{"formula": "gaseous Ni(C2H4)", "case": "name: (ethylene)nickel", "xc": "PBE0-D3(BJ)//ωB97X-D3(BJ)", "remark": "not checked against measurements; more diffuse functions might bind the anion more", "adiabatic electron affinity [eV]": 0.31, "vertical detachment energy of the anion [eV]": 0.29}
{"formula": "gaseous Zr(OH)2", "case": "name: dihydroxozirconium", "xc": "PBE0-D3(BJ)//ωB97X-D3(BJ)", "remark": "not checked against measurements; a ground state's spin is unsure; not a one-electron transition, so may not be a spectrum's first strong band", "IE_v [eV]": 6.47}
{"formula": "4H-silicon carbide", "case": "H_i–Mg_Si center, 4H polytype, charge 0, C1 but nearly Cs symmetry, local vibrational mode: the highest of 3, mainly a stretch of C-H", "xc": "r2SCAN", "remark": "a nearby empty level may soften the modes too much; rough, as the stretch pulls hard on its neighbours", "Δω_harm (H→D at the defect) [1/cm]": -863.7, "ratio of harmonic wavenumbers before and after replacing the H atom in the defect with deuterium": 1.370, "Δν_harm (¹²C→¹³C, one C at 1.08 Å from defect H) [1/cm]": -7.7}
{"formula": "cleavage of the CFClBr–I bond in gas-phase CFClBrI", "xc": "CCSD(T)//ωB97X-D3(BJ)", "remark": "not checked against measurements", "bond dissociation energy D_0 [eV]": 1.85}
{"formula": "amorphous Al2O3 with 7.2 OH per nm²", "case": "Mo(CO)6 adsorbed on a full inhibitor layer of benzenethiol (bound by PhSH + OH* → C6H5S* + H2O; 2.7 per nm²), less one molecule per cell,, 1.11 nm² cell", "xc": "ωB97M-V//r2SCAN+rVV10", "remark": "not checked against measurements; a better pose may have been missed; one patch of a glass that a learned potential made; the slab has a lower form", "molecular adsorption energy (negative if bound) [eV]": -0.72}
{"formula": "L21 ScNi2Sn", "case": "r2SCAN-relaxed structure", "xc": "HSE06 + Boltzmann transport with a constant relaxation time", "remark": "the same calculation in r2SCAN missed its lab check on Hall coefficients for a constant mean free path", "ordinary Hall coefficient R0 in the weak-field limit at 295 K (negative for electron-like carriers) [×10⁻¹⁰ m³/C]": 3.48}
{"formula": "amorphous In-Ga-Zn-O (In:Ga:Zn = 1:3:6)", "case": "O atom (neighbours Zn at 1.88 Å (which has 4 O), Zn at 1.99 Å (4 O), Zn at 2.03 Å (4 O), Zn at 2.09 Å (4 O); 3.8 Å from the defect) at an O vacancy (charge 0; the missing O was bonded to 2 Ga and 2 Zn; nearest metals Ga at 1.4 Å, Ga at 1.6 Å, Zn at 2.1 Å, Zn at 2.5 Å and Zn at 3.3 Å)", "xc": "HSE06 ΔSCF on r2SCAN geometries", "remark": "not checked against measurements; a learned potential made the glass", "core-electron binding energy shift ΔCEBE of O 1s from the O mean in the defect-free film [eV]": -0.35}
{"formula": "cyclo[CH2CH2CH2CHCH2CH2CHCH]* → cod* + H* on Cu(111)", "case": "cod: 1,5-cyclooctadiene", "xc": "harmonic transition-state theory on optB88-vdW//rev-vdW-DF2", "remark": "the same calculation in rev-vdW-DF2 missed its lab check on barriers", "base-10 logarithm of the forward reaction rate constant in s⁻¹ at 200 °C": 6.6, "base-10 logarithm of the forward reaction rate constant in s⁻¹ at 300 °C": 7.8, "base-10 logarithm of the forward reaction rate constant in s⁻¹ at 400 °C": 8.7, "log10(k_rev/s⁻¹) at 300 °C, per site at unit coverages": 4.9}
{"formula": "reaction Ru(EtCp)(dmpd)* → Ru(CH3C(CH)CHC(CH2)CH3)(EtCp)* + H* on Ru(0001) precovered with 0.6 dmpd per nm²", "case": "1.59 nm² cell, dmpd: 2,4-dimethylpentadienyl", "xc": "RPBE//rev-vdW-DF2", "remark": "the reactant is unbound in this method, so this means little", "barrier height from the adsorbed reactant to the transition state [eV]": 1.87}
{"formula": "the gas-phase dissociative ionization e⁻ + ZnHCl → ZnCl⁺ + H + 2 e⁻", "xc": "PBE0-D3(BJ)//ωB97X-D3(BJ)", "remark": "not checked against measurements", "thermochemical threshold Eth(0 K) [eV]": 12.22}
{"formula": "2H-aluminum nitride", "case": "Ag_Al, -2 charge state, 1 × 10²⁰ defects per cm³, excluding phonon scattering by free carriers", "xc": "r2SCAN + T-matrix and Boltzmann transport", "remark": "this method missed its lab check on dopants that give free carriers; the defect's scattering is probably a little low", "phonon thermal conductivity normal to the c-axis at room temperature [W/m·K]": 118, "phonon thermal conductivity parallel to the c-axis at room temperature [W/m·K]": 117}
{"formula": "bare Mo(110) versus 4H-SiC(0001), with one OH on each top Si atom", "case": "initial uptake of MoO2Cl2 after the inhibitor (dimethylamino)trimethylsilane (100 Pa; a full layer wherever it stays), at 10 Pa precursor", "xc": "transition-state theory on rev-vdW-DF2//r2SCAN+rVV10 (no better than guessing on published processes)", "remark": "this method missed its lab check on sticking probabilities; first steps on ideal surfaces, not a film's selectivity; this approach missed its lab check on selectivity; uptake on Mo(110) may be too high; uptake on hydroxylated SiC is rough", "log10 of the uptake rate ratio, Mo(110) versus hydroxyl-terminated SiC, 250 °C": 9.8, "log10 of the uptake rate ratio, Mo(110) versus hydroxyl-terminated SiC, 400 °C": 9.0, "log10 of the uptake rate ratio, Mo(110) versus hydroxyl-terminated SiC, 550 °C": 8.4}
{"formula": "fcc-Cu(111)/CsCl-structured RuAl(110) heterointerface", "case": "from bottom to top, interface supercell of 12:5 surface cells, strain no more than 1.9%, close-packed rows 5° off those of the crystal before", "xc": "RPBE", "remark": "the same calculation in r2SCAN missed its lab check; an idealized interface", "work of adhesion between bottom Cu and top RuAl [J/m²]": 2.57}
{"formula": "gaseous IrF3(OH)", "case": "name: trifluoro(hydroxo)iridium", "xc": "CCSD(T)//ωB97X-D3(BJ)", "remark": "not checked against measurements; includes a large, rough spin-orbit shift", "IE_v [eV]": 11.48}
{"formula": "SiHN(CH3)2* dissociation into N(CH3)2* and SiH* on Mo(111)", "xc": "optB88-vdW//rev-vdW-DF2", "remark": "the same calculation in rev-vdW-DF2 missed its lab check", "barrier height from the adsorbed reactant to the transition state [eV]": 0.47}
{"formula": "amorphous ternary oxide containing indium and zinc in a mole ratio of 5 to 1", "case": "In atom (bonded to 5 O; 2.82 Å from the defect) at interstitial H (charge +1; as a hydroxyl; nearest metals In at 2.6 Å, In at 2.7 Å, In at 2.7 Å, In at 2.8 Å and In at 3.0 Å)", "xc": "r2SCAN", "remark": "such values missed their lab check, which had only other elements; a learned potential made the glass", "¹¹⁵In NQCC (C_Q) [MHz]": -188, "electric-field-gradient (EFG) asymmetry η": 0.18}